Calculated properties

We ran B3LYP-D4/C-PCM on the second transition state in the aqueous cleavage of the Ge-O bond of GeF3-OSiH3 (a cluster model of SiGe's oxide) by H2O2 (keeping its O-O bond) (3 further explicit waters, etchant at 1 mol/L, associative path; at this point: Ge-O forms) and found that its Ge(central)–O(leaving) bond length is 1.795 Å, its modulus of the imaginary frequency ω_i is 43 cm⁻¹, its d(Ge–O) of the forming bond is 3.037 Å and its attack angle relative to the bond to the leaving group is 76 °.